DFT results

## Ba6RhSe2I3 in C2/m
r²SCAN+rVV10 results
volume: 39 Å³/atom

## Sr2LuOsO6 in P2_1/c
r2SCAN meta-GGA results
volume: 13 Å³/atom

## AgBiSnTe3 in P2_1/m
r²SCAN+rVV10 results
volume: 31 Å³/atom

## Y2VPt9 in P4/mmm
r2SCAN meta-GGA results
volume: 16 Å³/atom

## TiRh5P in P4/mmm
r2SCAN meta-GGA results
volume: 14 Å³/atom

## ScCo2RhB in P4/mmm
r2SCAN meta-GGA results
volume: 12 Å³/atom

## BiScTaO6 in P4_2nm
r2SCAN meta-GGA results
volume: 13 Å³/atom

## Ba4SrIr3O12 in C2/m
r2SCAN meta-GGA results
volume: 15 Å³/atom

## K2Pt(PO4)2 in P-3
r2SCAN meta-GGA results
volume: 14 Å³/atom

## La3IrPd in C2/m
r2SCAN meta-GGA results
volume: 31 Å³/atom

## ordered Hg0.75Cd0.25Se in I-42m
r²SCAN+rVV10 results
volume: 29 Å³/atom

## Sc6Pt5Zn in Immm
r2SCAN meta-GGA results
volume: 18 Å³/atom